DFT results

CaMgSn$_2$O$_6$ [R3, rhombohedral] by DFT-LDA (remark: doubtful: it includes the strain energy of another functional's geometry) → energy of mixing from CaSnO3 and MgSnO3 in the R-3 structure 12.27 meV/atom